Simulation summary

compound; symmetry; system; method; remark; result
ZrO2:S in the polar Pca21 orthorhombic phase, 6.25% anion-site substitution; -; stress-free Zr32O60S4 supercell, lowest-barrier unconstrained polarization reversal pathway found in 32 f.u.; LDA; not checked against measurements; barrier height for polarization switching 25.2 meV per formula unit
amorphous In-Zn-O with In:Zn = 1:3; -; O atom (bonded to 2 In and 2 Zn at 2.01 to 2.28 Å), quenched, defect-free, sample ID 5; HSE06 on r2SCAN geometries; "such values missed their lab check; a learned potential made the glass"; ¹⁷O quadrupole coupling C_Q (eQV_zz/h) -1.54 MHz
near-interface V_As in a pseudomorphic In0.5Al0.5As/In0.5Ga0.5As(001) heterostructure; -; distance into In0.5Ga0.5As from interface 1: 6.6 Å, first coordination shell of 2 Ga and 2 In; TASK; "one site in one model; one charge is only metastable; the same calculation in HSE06 missed its lab check"; "trap energy E_T − E_V for the +3/+2 transition, with respect to the In0.5Ga0.5As valence band -0.27 eV; trap energy E_T − E_V for the +3/+1 transition, with respect to the In0.5Ga0.5As valence band -0.52 eV; trap energy E_T − E_V for the +2/+1 transition, with respect to the In0.5Ga0.5As valence band -0.78 eV"
Ni(cyclo[CCHCHCHCH])(CH2CHCH2)* dissociation on Al-terminated NiAl(100) (forming Ni(CH2CHCH2)* + cyclo[CCHCHCHCH]*); -; -; optB88-vdW//rev-vdW-DF2; "this method puts whole depositions too far uphill; an adsorbate's ring lies on the surface, and has nearly left its metal"; reaction energy relative to isolated adsorbed species, without coadsorbate interactions -0.54 eV
amorphous In-Zn oxide (In:Zn = 5:1); -; "In atom (neighbours O at 2.07, 2.11, 2.11, 2.21 and 2.47 Å; nearest metal In at 3.05 Å; 2.14 Å from the defect) at an O vacancy (charge +2; the missing O was bonded to 3 In; nearest metals In at 2.1 Å, In at 2.1 Å, In at 2.7 Å, Zn at 3.0 Å and In at 3.8 Å)"; LAK ΔSCF on r2SCAN geometries; "not checked against measurements; a learned potential made the glass; without the cell's charged background, about 0.2 eV higher per unit of positive charge"; In 3d core-level binding energy shift relative to the In average in the defect-free film 0.57 eV
amorphous oxide with a metal composition of In:Ga:Zn = 10:1:1; -; "O atom (of a hydroxyl; neighbours In at 2.23 Å (which has 6 O), In at 2.26 Å (6 O), In at 2.48 Å (6 O); H at 0.977 Å; 0.98 Å from the defect) at interstitial H (charge -1; as a hydroxyl; nearest metals In at 2.4 Å, In at 2.7 Å, In at 2.8 Å, Ga at 2.9 Å and In at 3.4 Å)"; r²SCAN; "such values missed their lab check; a learned potential made the glass; the structure isn't a minimum in HSE06; it may ionize in a larger cell; metals trap two of the electrons, and in HSE06 such forms are almost never as stable as charge +1; includes a lasting rearrangement of the glass"; "¹⁷O quadrupole coupling C_Q (eQV_zz/h) -4.94 MHz; EFG tensor asymmetry 0.71"
Mo(110)-(2×1) with 0.5 ML of O in threefold hollow sites; -; "C atom (in C6H14N; bonded to H, N and 2 C; C-N 1.50 Å, C-C 1.53 Å) of the adsorbed product of the step SiH3(NiPr2) → SiH3* + NiPr2*, 0.89 nm⁻² coverage"; PBEsol ΔSCF on r2SCAN+rVV10 geometries; "its lab check passed, but had no case like this; the product may have lower forms"; E_B(C 1s) (E_F = 0, calibrated to one experimental line) 285.14 eV
NbAl3; I4/mmm, no. 139; vacancy-mediated migration of Pd, substitutional on the Al site, paired with an Al vacancy, chemical potentials limited by the elemental phases or spontaneous vacancy formation, competing compounds neglected; PBEsol on r2SCAN geometries; "the same calculation in r2SCAN missed its lab check; diffusion in real samples may be far faster"; "Q with thermal equilibrium vacancies (Nb-rich limit) 3.92 eV; Q with thermal equilibrium vacancies (Al-rich limit) 4.49 eV"
amorphous In-Zn-O with In:Zn = 2:1; -; "Zn atom (neighbours O at 1.88, 1.91, 2.03 and 2.17 Å; nearest metal In at 3.05 Å; 3.6 Å from the defect) at an O vacancy (charge +2; the missing O was bonded to 3 In; nearest metals In at 2.1 Å, In at 2.5 Å, In at 2.8 Å, Zn at 3.0 Å and Zn at 3.3 Å)"; HSE06 on r2SCAN geometries; "such values missed their lab check; a learned potential made the glass; includes a lasting rearrangement of the glass; the sign means little, as η is near 1"; "nuclear quadrupole coupling constant C_Q of ⁶⁷Zn 27.7 MHz; EFG tensor asymmetry 0.95"
tetragonal HfO2:Ca,Mo (P42/nmc, 3.12% Ca and 3.12% Mo relative to all cations); -; zero external stress, random alloy modelled by one Hf30CaMoO64 SQS; HSE06 on r2SCAN+rVV10 geometries; not checked against measurements; calculated band gap (counting any defect levels) 3.7 eV
GaN; -; Zn–F complex (Zn_Ga–F_N), charge -1, atom: Zn with 3 N at 1.96 to 1.99 Å and 1 F at 2.08 Å, part of the defect; r2SCAN ΔSCF; such values missed their lab check, which had only other elements; "Zn 2p core-level shift with respect to Zn_Ga in the -1 charge state 0.62 eV; initial-state component of the Zn 2p XPS chemical shift, referenced to zinc substituting for gallium in the -1 charge state 0.58 eV; final-state screening term in ΔE_B(Zn 2p) relative to Zn_Ga(q = -1) 0.04 eV"
4H-SiC; P63mc, no. 186; Be at the C position (Be_C), 4H polytype, charge +3, spin 1/2, on the quasi-cubic site of C, about C1 symmetry, nucleus: C with 4 Si at 1.84 to 1.90 Å, 3.64 Å from the atom with the most spin; HSE06; -; "isotropic ¹³C hyperfine coupling constant 15.1 MHz; ¹³C anisotropic hyperfine parameter b (A∥ = a + 2b) 2.66 MHz; atomic spin population (Voronoi partitioning) 0.026 electrons; site-projected net spin of s character (PAW sphere) 0.002 electrons; net p-electron spin within the atom's projector augmented-wave sphere 0.013 electrons"
C dangling bond with three C back-bonds near the SiO2-on-diamond(111) interface; -; 0.9 Å into the diamond from interface 1; HSE06; one site in one model; "total spin magnetization in charge state -1 0.00 Bohr magnetons; nearest-neighbour distance of the C atom (C–C), q = -1 1.497 Å; intrinsic atomic orbital (IAO) partial charge of C in charge state -1 -0.45 e"
Hf(HN(CH3)2)(N(CH3)2)(NH2)Cp adsorbed on Hf/N-terminated HfN(100); -; -; optB88-vdW//rev-vdW-DF2; "the same calculation in rev-vdW-DF2 missed its lab check; some starts fell apart, so it may be short-lived"; formation energy w.r.t. Hf(s) + CH4(g) + NH3(g) + H2(g) 3.99 eV
tantalum substituting for copper at the Σ5 (310)[001] symmetric tilt grain boundary in θ-CuAl2; -; one impurity atom per 0.91 nm²; r²SCAN; "not checked against measurements; a lower, rearranged form isn't counted"; solute segregation energy to the energetically preferred site from a substitutional site in bulk CuAl2 (negative if bound) -0.64 eV
argutite (GeO2); -; H–vacancy complex (H_i–Va_O), charge +1, C2v symmetry, local vibrational mode: the 2nd highest of 3; RPBE at r2SCAN's lattice; the H fills the vacancy; harmonic vibrational frequency 996 1/cm
bare diamond(100), with symmetric dimers (2×1); -; "C atom (in C5H7O2; bonded to 3 H and C; one of 2 alike) of reacted acetylacetone (enol) (split into C5H7O2 (on C) and H (on C)), coverage 0.99 per nm²"; r2SCAN ΔSCF on r2SCAN+rVV10 geometries; other products may be lower; "C 1s binding energy (referenced to the vacuum level of the adsorbate-free surface, calibrated to one measured line) 290.10 eV; binding energy offset of the carbon 1s photoemission peak from the substrate's own peak -0.85 eV; initial-state contribution to the C 1s core-level shift relative to the substrate peak -1.85 eV; screening component of the substrate-referenced carbon 1s binding-energy shift 1.00 eV"
3-atom Ni nanocluster on the clean (10-10) face of wurtzite-type ZnO; -; lowest-energy 3D or upright configuration; r2SCAN+rVV10; the heaped form may be barely stable, or a saddle; "smallest Ni-Ni separation within the cluster 2.18 Å; nearest-neighbor distance to a surface O atom 1.91 Å; q_B(cluster) 0.63 e; total Hirshfeld spin moment of the cluster 2.9 Bohr magnetons; metal–support adhesion energy of the whole cluster, with the free cluster held in its adsorbed shape (positive if bound) 3.95 eV"
amorphous Ga-Zn-O with Ga:Zn = 1:1; -; "O atom (bonded to 2 Ga and 2 Zn; 3.16 Å from the defect) at an O vacancy holding two H (charge +2; as one H on metal and a hydroxyl; the missing O was bonded to 2 Ga and 1 Zn; nearest metals Ga at 1.5 Å, Zn at 2.4 Å, Ga at 2.5 Å, Zn at 3.1 Å and Zn at 3.3 Å)"; HSE06 on r2SCAN geometries; "such values missed their lab check; a learned potential made the glass"; ¹⁷O quadrupole coupling C_Q (eQV_zz/h) -3.02 MHz
abstraction reaction Ga(CH3)3 + F → Ga(CH2)(CH3)2 + HF in the gas phase; -; -; transition-state theory with Eckart tunneling on ωB97M-V//ωB97X-D3(BJ); "in ωB97M-V at 300 °C it's limited by collisions, so only an upper bound; overstated, as the saddle lies below the reactants; the pair may be trapped as a complex"; "log10 of the high-pressure-limit rate constant (cm³ molecule⁻¹ s⁻¹) at 100 °C -9.3; log10 of the high-pressure-limit rate constant (cm³ molecule⁻¹ s⁻¹) at 200 °C -9.2; log10 of the high-pressure-limit rate constant (cm³ molecule⁻¹ s⁻¹) at 300 °C -9.2; log10 of the high-pressure-limit rate constant (cm³ molecule⁻¹ s⁻¹) at 400 °C -9.1"
monoclinic HfO2; -; S–Lu complex (S_O–Lu_Hf), defect charge -1, O site with CN = 3, host d(O–Hf) = 2.04–2.14 Å; r²SCAN; -; "net Bader charge of one oxygen atom located 2.2 Å from the center of the defect, for the lower-valued of 2 kinds of site there -1.37 e; q_Bader(O) for one atom 2.2 Å from the defect center (higher of 2 distinct values at this distance) -1.31 e; O Bader charge (one atom, 2.3 Å from the defect center) -1.35 e; O Bader charge (one atom, 2.6 Å from the defect center) -1.31 e; Hf Bader charge (one atom, 2.7 Å from the defect center) 2.55 e; Hf Bader charge (one atom, 2.8 Å from the defect center) 2.54 e"
bare InP(110); -; Si atom (bonded to N and 3 C) of intact adsorbed SiMe3(NMe2), coverage 0.68 per nm²; HSE06 ΔSCF on r2SCAN+rVV10 geometries; not checked against measurements; Si 2p3/2 XPS chemical shift vs. Si bonded to N and 3 C in gas-phase DMATMS 0.20 eV
beta-Ga2O3; C2/m, no. 12; S–Li complex (S_O–Li_Ga), charge +1, spin 1/2, on the Ga site with 4 O at a mean 1.84 Å and the O site with 3 Ga at a mean 1.91 Å, about C1 symmetry, nucleus: Ga with 4 O at 1.81 to 1.94 Å, 2.94 Å from the atom with the most spin; HSE06; "this charge is never the stable one; the isotropic part lacks core polarization"; "⁶⁹Ga isotropic hyperfine coupling 19.3 MHz; axial hyperfine coupling constant b of ⁶⁹Ga (with A∥ = a + 2b) 2.88 MHz"
O dangling bond (backed by one Si) with added H near the interface of amorphous SiO2 on monolayer MoS2; -; 0.8 Å from interface 2 on the amorphous SiO2 side; HISS; "one site in one model; includes a wider rearrangement of the stack; a lower structure may be missing; the same calculation in HSE06 missed its lab check"; "binding energy with respect to atomic H (positive = exothermic binding), q = 0 → 0 5.37 eV; energy to remove the bound H as a free atom, with E_F at the VBM of monolayer MoS2 4.21 eV"
aluminum on the gallium site with added fluorine near the interface of a-Al2O3 on a-InGaZnO4; -; 0.4 Å from interface 1 on the amorphous InGaZnO4 side; TASK; "one site in one model; a metastable level in HSE06; includes a wider rearrangement of the stack; involves a charge at which the stack's own anions bond to each other; the same calculation in HSE06 missed its lab check"; E(+2/+1) − E_V, with E_V of amorphous InGaZnO4 1.07 eV
adlayer of Al(CH3) on Al-terminated D023-ZrAl3(110); -; cell cross-section 1.47 nm^2; rev-vdW-DF2; not checked against measurements; average formation energy per adsorbate at a coverage of 10.9 nm⁻², relative to bulk Al and gas-phase CH4 and H2 0.51 eV
bare Ni(111); -; ordered monolayer of the phosphonic acid C12H27O3P (R-PO(OH)2 → RPO3H* + ½ H2, R = dodecyl), 3.85 molecules per nm², 1 per cell; rev-vdW-DF2; "not checked against measurements; uncertain by about 0.2 μB"; spin moment change Δm_s of the FM slab on coating 0.2 μB per molecule
cyclo-C(CH3)CH2CH2CH2CH2_ads at the Ir(100) surface; -; -; rev-vdW-DF2; this method missed its lab check; ΔE_form (ref. CH4(g) and H2(g)) 3.55 eV
the transition state of the gas-phase ligand exchange Mo((CH3)3CN)2(N(CH3)2)2 + SiH2Cl2 → MoH((CH3)3CN)2(N(CH3)2) + SiHCl2N(CH3)2; -; singlet path; ωB97X-D3(BJ); -; "imag. freq. (abs. value) 53 1/cm; Mo–Si bond length (additional bond between the reactants) 2.91 Å; MBO of the extra Mo–Si bond between the two reactants 0.19; net Hirshfeld charge on the first reactant moiety 0.27 e"
β-Si3N4(0001) functionalized with NH2 at 6.0/nm² and NH at 6.0/nm²; -; "band of the bend of NH bonded to two Si (mixed with the wag of NH2 bonded to Si; torsion of NH2 bonded to Si; the lower in wavenumber of 2 such; one mode per cell) at the reacting site after the step Mo(CO)6 → Mo(CO)5* + CO, supercell cross-section 1.5 nm²"; rev-vdW-DF2; "not checked against measurements; the product may have lower forms; less sure, as it couples to atoms that were held"; per-cell infrared absorption intensity for light polarized normal to the surface 4.4 km/mol
Pca2_1 ZrO2 (111) slab in vacuum (6 cation layers); -; P_s ∥ c, OH⁻-covered positive face and H⁺-covered negative face (1 each), 2 Al on Zr and 1 V_O per 46 Å² cell, dopants in the surface cation layer under the OH⁻; one-shot HSE06 on r2SCAN+rVV10 orbitals and geometries; "the same calculation in r2SCAN+rVV10 missed its lab check; includes a lasting rearrangement of the host"; segregation energy relative to the film center (negative = favorable) -0.815 eV per Al
GaP; F-43m, no. 216; Mg substituting for Ga at the Ga-core Lomer edge dislocation, Burgers vector 1/2⟨110⟩, line along ⟨110⟩, glide plane (001), core structure: 5/7 ring, one defect per 15.4 Å of line; r²SCAN; the crystal between the cell's cores is strongly sheared; "nearest-neighbour distance of Mg in the bulk, charge state -1 2.46 Å; Löwdin charge of Mg in the bulk, charge state -1 1.44 e"